DFT results

formula	space group	theory	remark	formation energy referenced to the P-1 phases of CaAsP2 and SrAsP2 [meV per atom]
SrCaAs2P4	P1	SOGGA11-X	doubtful: it includes the strain energy of another functional's geometry	6.441